At the vdW-DF-cx level, Mg₃Hg₂Se₅ (I4̄m2) shows a theoretical bandgap of 0.58 eV. According to GGA-PBEsol, GeSi₄ (R3̄m) (remark: without LO-TO splitting) has a maximum zone-center phonon frequency (no LO-TO splitting) of 497 1/cm. At the GGA-PBEsol level, Y₂InCu₃O₆ (C2/m) shows a static dielectric constant κ of 10.8. At the SCAN+rVV10 level, RbVI₃ (P6₃/mmc) (remark: not the ground state) shows a formation energy from the elements of -1.38 eV/atom.